LAK on r²SCAN geometries predicts that an O atom (bonded to 2 In and 2 Zn; 2.86 Å from the defect) at interstitial H (charge -1; as a hydroxyl; nearest metals Zn at 2.4 Å, Zn at 2.5 Å, Zn at 2.8 Å, Zn at 2.8 Å and Zn at 2.8 Å) in amorphous In-Zn-O with In:Zn = 1:1 (remark: such values missed their lab check; a learned potential made the glass; it may ionize in a larger cell; metals trap two of the electrons, and in HSE06 such forms are almost never as stable as charge +1) has a quadrupole coupling C_Q of ¹⁷O of -1.07 MHz.
HSE06 on r²SCAN geometries gives an O atom (bonded to 1 In and 2 Ga; 2.91 Å from the defect) at an O vacancy (charge +2; the missing O was bonded to 3 In and 1 Ga; nearest metals In at 2.1 Å, Ga at 2.4 Å, In at 2.5 Å, In at 2.7 Å and Ga at 3.3 Å) in amorphous In-Ga-O with In:Ga = 3:1 (remark: such values missed their lab check; a learned potential made the glass; the sign means little, as η is near 1) a quadrupole coupling C_Q of ¹⁷O of 4.72 MHz.
DFT-r2SCAN gives an O atom (bonded to 4 In; 3.67 Å from the defect) at interstitial H (charge +1; as a hydroxyl; nearest metals Ga at 2.3 Å, Zn at 2.5 Å, Ga at 2.7 Å, In at 2.7 Å and Ga at 3.0 Å) in a-InGaZnO (In:Ga:Zn = 3:2:1) (remark: such values missed their lab check; a learned potential made the glass) a quadrupole coupling C_Q of ¹⁷O of 4.08 MHz and a field-gradient asymmetry η of 0.21.
HSE06 on r²SCAN geometries gives an O atom (bonded to 3 In and 1 Zn; 2.69 Å from the defect) at interstitial H (charge +1; as a hydroxyl; nearest metals In at 2.6 Å, In at 2.6 Å, In at 2.7 Å, Zn at 2.8 Å and Zn at 2.9 Å) in amorphous In-Zn-O with In:Zn = 2:1 (remark: such values missed their lab check; a learned potential made the glass) a quadrupole coupling C_Q of ¹⁷O of 2.86 MHz.
HSE06 on r²SCAN geometries predicts that an O atom (bonded to 3 Ga; 3.21 Å from the defect) at an O vacancy (charge +2; the missing O was bonded to 2 Ga; nearest metals Ga at 2.5 Å, Ga at 2.9 Å, Ga at 3.2 Å, Ga at 3.4 Å and Ga at 3.6 Å) in Ga$_{2}$O$_{3}$ (amorphous) (remark: such values missed their lab check; a learned potential made the glass; includes a lasting rearrangement of the glass) has a quadrupole coupling C_Q of ¹⁷O of 4.34 MHz.
LAK on r²SCAN geometries gives an O atom (bonded to 4 Zn; 2.99 Å from the defect) at an O vacancy with one H 2.5 Å away (charge -1; as H on metal; the missing O was bonded to 1 In and 3 Zn; the metals nearest to the vacant site are In at 1.6 Å, Zn at 1.8 Å, Zn at 1.8 Å, Zn at 2.1 Å and In at 3.4 Å) in amorphous In-Zn oxide (In:Zn = 1:2) (remark: such values missed their lab check; a learned potential made the glass; it may ionize in a larger cell; metals trap two of the electrons, and in HSE06 such forms are almost never as stable as charge +1) a quadrupole coupling C_Q of ¹⁷O of 1.48 MHz.
HSE06 on r²SCAN geometries predicts that an O atom (bonded to 3 Ga; 3.09 Å from the defect) at an O vacancy holding one H (charge +1; as H on metal; the missing O was bonded to 3 Ga; nearest metals Ga at 1.8 Å, Ga at 1.9 Å, Ga at 2.9 Å, Ga at 3.5 Å and Zn at 3.5 Å) in amorphous Ga-Zn oxide (Ga:Zn = 2:1) (remark: such values missed their lab check; a learned potential made the glass) has a quadrupole coupling C_Q of ¹⁷O of 5.69 MHz.
LAK on r²SCAN geometries predicts that an O atom (bonded to 2 In, 1 Ga and 1 Zn; 2.99 Å from the defect) at an O vacancy with one H 3.1 Å away (charge -1; as H on metal; the missing O was bonded to 1 In, 1 Ga and 2 Zn; the metals nearest to the vacant site are In at 1.7 Å, In at 2.1 Å, Zn at 2.2 Å, Ga at 2.7 Å and Zn at 3.2 Å) in a-InGaZnO (In:Ga:Zn = 1:1:2) (remark: such values missed their lab check; a learned potential made the glass; metals trap two of the electrons, and in HSE06 such forms are almost never as stable as charge +1; includes a lasting rearrangement of the glass) has a quadrupole coupling C_Q of ¹⁷O of -2.61 MHz.
HSE06 on r²SCAN geometries predicts that an O atom (bonded to 4 Zn; 3.01 Å from the defect) at interstitial H (charge -1; as H on metal; nearest metals Zn at 1.6 Å, Zn at 1.7 Å, Zn at 2.5 Å, Zn at 3.0 Å and Ga at 3.0 Å) in amorphous Ga-Zn-O with Ga:Zn = 1:5 (remark: such values missed their lab check; a learned potential made the glass; usually not the lowest form at this charge; includes a lasting rearrangement of the glass) has a quadrupole coupling C_Q of ¹⁷O of 2.40 MHz.
HSE06 on r²SCAN geometries gives an O atom (bonded to 3 Ga; 2.73 Å from the defect) at an O vacancy with one H 3.9 Å away (charge -1; as H on metal; the missing O was bonded to 2 Ga and 2 Zn; the metals nearest to the vacant site are Ga at 1.4 Å, Ga at 1.7 Å, Ga at 2.1 Å, Ga at 3.0 Å and Ga at 3.6 Å) in amorphous Ga-Zn-O with Ga:Zn = 5:1 (remark: such values missed their lab check; a learned potential made the glass; metals trap two of the electrons) a quadrupole coupling C_Q of ¹⁷O of 6.17 MHz.
LAK on r²SCAN geometries gives an O atom (bonded to 2 In and 2 Zn; 3.53 Å from the defect) at interstitial H (charge -1; as H on metal; nearest metals In at 1.7 Å, Ga at 2.4 Å, Ga at 2.9 Å, In at 2.9 Å and In at 3.2 Å) in a-InGaZnO (In:Ga:Zn = 3:1:1) (remark: such values missed their lab check; a learned potential made the glass; usually not the lowest form at this charge) a quadrupole coupling C_Q of ¹⁷O of 3.22 MHz.
DFT-r2SCAN predicts that an O atom (bonded to 4 In; 3.87 Å from the defect) at interstitial H (charge -1; as H on metal; nearest metals Zn at 1.7 Å, In at 1.9 Å, In at 2.3 Å, In at 3.1 Å and In at 3.4 Å) in amorphous In-Zn-O with In:Zn = 5:1 (remark: such values missed their lab check; a learned potential made the glass; usually not the lowest form at this charge) has a quadrupole coupling C_Q of ¹⁷O of 2.11 MHz and a field-gradient asymmetry η of 0.47.
HSE06 on r²SCAN geometries predicts that an O atom (bonded to 1 In and 2 Ga; 3.74 Å from the defect) at an O vacancy holding one H (charge +1; as H on metal; the missing O was bonded to 1 In and 2 Ga; nearest metals Ga at 2.1 Å, In at 2.5 Å, Ga at 2.6 Å, Ga at 3.2 Å and Ga at 3.4 Å) in a-InGaZnO (In:Ga:Zn = 1:4:1) (remark: such values missed their lab check; a learned potential made the glass) has a quadrupole coupling C_Q of ¹⁷O of 5.89 MHz.
LAK on r²SCAN geometries gives an O atom (bonded to 3 In and 1 Ga; 3.99 Å from the defect) at an O vacancy (charge 0; the missing O was bonded to 3 In; nearest metals In at 1.7 Å, In at 2.0 Å, In at 2.2 Å, In at 3.2 Å and In at 3.3 Å) in amorphous In-Ga-O with In:Ga = 2:1 (remark: such values missed their lab check; a learned potential made the glass) a quadrupole coupling C_Q of ¹⁷O of -1.91 MHz.
DFT-r2SCAN predicts that an O atom (bonded to 4 Zn; 3.53 Å from the defect) at an O vacancy (charge 0; the missing O was bonded to 4 Zn; nearest metals Zn at 1.7 Å, Zn at 1.7 Å, Zn at 1.8 Å, Zn at 2.4 Å and Zn at 3.2 Å) in amorphous In-Zn oxide (In:Zn = 1:5) (remark: such values missed their lab check; a learned potential made the glass) has a quadrupole coupling C_Q of ¹⁷O of -3.21 MHz and a field-gradient asymmetry η of 0.28.
DFT-r2SCAN gives an O atom (bonded to 2 Ga and 2 Zn; to 2 Ga and 1 Zn without the defect; 3.05 Å from the defect) at an O vacancy holding one H (charge +1; as H on metal; the missing O was bonded to 2 Ga and 1 Zn; nearest metals Ga at 1.6 Å, Ga at 2.0 Å, Zn at 2.5 Å, Zn at 3.1 Å and Zn at 3.3 Å) in amorphous Ga-Zn-O with Ga:Zn = 1:1 (remark: such values missed their lab check; a learned potential made the glass) a quadrupole coupling C_Q of ¹⁷O of 3.23 MHz and a field-gradient asymmetry η of 0.28.
LAK on r²SCAN geometries gives an O atom (bonded to 4 Ga; 2.47 Å from the defect) at an O vacancy with one H 3.6 Å away (charge -1; as H on metal; the missing O was bonded to 1 In and 2 Ga; the metals nearest to the vacant site are In at 1.5 Å, Ga at 1.7 Å, In at 2.5 Å, Ga at 3.0 Å and Ga at 3.3 Å) in amorphous In-Ga-O with In:Ga = 1:2 (remark: such values missed their lab check; a learned potential made the glass; metals trap two of the electrons, and in HSE06 such forms are almost never as stable as charge +1) a quadrupole coupling C_Q of ¹⁷O of -3.30 MHz.
r²SCAN with semicore states predicts that an O atom (bonded to 2 Ga and 1 Zn at 1.86 to 1.96 Å) (the higher in coupling of 2 such) in amorphous Ga-Zn-O with Ga:Zn = 1:2 (pristine, quenched model 5) (remark: such values missed their lab check; a learned potential made the glass; the sign means little, as η is near 1) has a quadrupole coupling C_Q of ¹⁷O of 5.30 MHz.
LAK on r²SCAN geometries gives an O atom (bonded to 2 In and 2 Zn; 2.54 Å from the defect) at interstitial H (charge -1; as H on metal; nearest metals In at 1.9 Å, In at 2.5 Å, In at 2.5 Å, Zn at 2.5 Å and Ga at 2.7 Å) in a-InGaZnO (In:Ga:Zn = 2:1:3) (remark: such values missed their lab check; a learned potential made the glass; usually not the lowest form at this charge) a quadrupole coupling C_Q of ¹⁷O of 1.85 MHz.
DFT-r2SCAN predicts that an O atom (bonded to 1 In and 3 Zn; 3.64 Å from the defect) at an O vacancy holding one H (charge +1; as H on metal; the missing O was bonded to 2 Ga and 1 Zn; nearest metals Ga at 1.7 Å, Zn at 2.1 Å, Ga at 2.8 Å, Zn at 2.9 Å and In at 3.4 Å) in a-InGaZnO (In:Ga:Zn = 2:1:2) (remark: such values missed their lab check; a learned potential made the glass; includes a lasting rearrangement of the glass) has a quadrupole coupling C_Q of ¹⁷O of 2.40 MHz and a field-gradient asymmetry η of 0.77.
r²SCAN with semicore states gives an O atom (bonded to 2 In and 2 Zn at 1.90 to 2.33 Å) in amorphous In-Ga-Zn oxide (In:Ga:Zn = 1:3:6) (defect-free, quenched sample 8) (remark: such values missed their lab check; a learned potential made the glass) a quadrupole coupling C_Q of ¹⁷O of -2.87 MHz.
LAK on r²SCAN geometries gives an O atom (bonded to 2 In and 1 Zn; 1.85 Å from the defect) at an O vacancy holding two H (charge +2; as one H on metal and a hydroxyl; the missing O was bonded to 4 In; nearest metals In at 2.1 Å, In at 2.3 Å, In at 2.5 Å, In at 2.6 Å and Ga at 3.3 Å) in amorphous In-Ga-Zn oxide (In:Ga:Zn = 4:1:1) (remark: such values missed their lab check; a learned potential made the glass) a quadrupole coupling C_Q of ¹⁷O of 4.78 MHz.
LAK on r²SCAN geometries gives an O atom (bonded to 3 Ga; 3.02 Å from the defect) at an O vacancy (charge 0; the missing O was bonded to 3 Ga; nearest metals Ga at 1.5 Å, Ga at 1.8 Å, Ga at 2.4 Å, Ga at 2.9 Å and In at 3.6 Å) in amorphous In-Ga oxide (In:Ga = 1:5) (remark: such values missed their lab check; a learned potential made the glass) a quadrupole coupling C_Q of ¹⁷O of 4.45 MHz.
LAK on r²SCAN geometries predicts that an O atom (bonded to 1 In and 2 Ga; 3.38 Å from the defect) at an O vacancy with one H 3.3 Å away (charge -1; as H on metal; the missing O was bonded to 2 Ga and 1 Zn; the metals nearest to the vacant site are In at 1.5 Å, Ga at 1.8 Å, Zn at 2.1 Å, In at 3.2 Å and Ga at 3.3 Å) in a-InGaZnO (In:Ga:Zn = 1:2:1) (remark: such values missed their lab check; a learned potential made the glass; metals trap two of the electrons, and in HSE06 such forms are almost never as stable as charge +1) has a quadrupole coupling C_Q of ¹⁷O of 4.93 MHz.